Formula, Space group, Functional, E_f [eV atom⁻¹], expt.
cubic HgGa2F6, Fd-3m, r2SCAN+rVV10, -2.6, -
marcasite-type OsAs2, -, r2SCANh, -0.3, -
monoclinic Bi3Sb2Br2F13, Cc, r2SCAN+rVV10, -2.3, -
monoclinic Hf2Ta4Rh5Ir2Sb7, C2, DFT (r2SCAN), -0.7, -
orthorhombic dicopper oxide, Cccm, r2SCAN+U+rVV10, -0.5, "Cu2O (cuprite, Pn-3m): formation enthalpy = -168.6 kJ/mol (298 K)"
Mn8Ga2Al7Sn, P4/nmm, DFT (r2SCAN), -0.3, -
Au5In6Se12I, Fmm2, HSEsol, -0.4, -
Be3Sc2Si6O18, P6/mcc, DFT-PBEsol, -3.0, -